Computed values

According to r2SCAN+rVV10, SiH2(NEt2)2 adsorbed on Si0.5Ge0.5(100)-(2×1), with one Cl on each dimer atom (adsorbed without dissociation, 0.41/nm²) (remark: not checked against measurements; one random arrangement of the alloy) has an adsorption energy (negative if bound) of -0.51 eV.

At the rev-vdW-DF2 level, the splitting of SiH3SiH2* into SiH3* and SiH2* on the Mo3Si(110) surface with silicon as the outermost layer (remark: this method missed its lab check; an adsorbate has partly split) shows an activation barrier from the adsorbed reactant of 0.40 eV.

At the rev-vdW-DF2 level, Ru in place of one Si atom in the top plane of the Co/Si-terminated CoSi(100) surface (remark: this method missed its lab check on pure metals) shows a segregation energy (from the like site 4.4 Å deep, negative if this site is favored) of -0.44 eV.

According to r2SCAN-D4//ωB97X-D3(BJ), the gas-phase dissociative electron attachment e⁻ + nBuNH2 → CH3CH2CH2CH2NH + H⁻ (parent molecule: butylamine) (remark: not checked against measurements) has a thermochemical threshold energy at 0 K of 3.29 eV.

At the DFT (LDA) level, rutile TiO2 with 2 Al for Ti and 1 O vacancy in 16 formula units (lowest arrangement found, (110) film clamped to the lattice of MoO2, space group P1, the ideal rutile cell's axes a ≤ b, single domain at 0 K and fixed strain) (remark: the same calculation in r2SCAN+rVV10 missed its lab check; the rutile cell can't hold a distortion that may lower it; functionals disagree on whether it's polar; for one orientation of the dopants; the cell is polar, so this may be a frozen ferroelectric's response; r2SCAN+rVV10 missed a lab check of how strain shifts anatase's soft mode; undoped rutile TiO2 comes out much too soft) shows a polarization induced by 1 MV/cm (normal to the film, in the softer sense) of 3.86 μC/cm² and an energy density stored at 1 MV/cm (normal to the film, in the softer sense) of 1.92 J/cm³.

According to ωB97M-V//ωB97X-D3(BJ), gaseous GaCl2 (name: gallium dichloride) (remark: not checked against measurements) has a vertical ionization energy of 9.32 eV, an adiabatic ionization energy of 8.13 eV, a vertical electron affinity of 2.43 eV, an adiabatic electron affinity of 3.11 eV and an anion vertical detachment energy of 3.68 eV.

According to PBE0-D3(BJ)/SMD//B3LYP-D4, N(CH3)4⁺-assisted Si–Ge cleavage by aqueous OH⁻ in the SiH2(GeH3)-GeH3 model of SiGe (1 M pre-complexed etchant, +3 explicit H2O, associative route) (remark: this method missed its lab check; no saddle was found, so a constrained structure stands in for it) has a Gibbs energy of the second transition state relative to the separated reactants (Si-Ge breaks, 25 °C) of 36.5 kJ/mol.

According to DFT-r2SCAN, a-In-Ga-Zn-O (In:Ga:Zn = 3:1:1) containing an O_i defect (site relaxing to a peroxide at q = 0, with O–Zn = 1.97 Å and O–Ga = 2.04 Å on one O, O–In = 2.09 and 2.19 Å on the other) (remark: a learned potential made the glass; not checked against measurements, and a related check on crystals missed; one site in one model) has a transition level above valence band (0/-2) of 0.85 eV.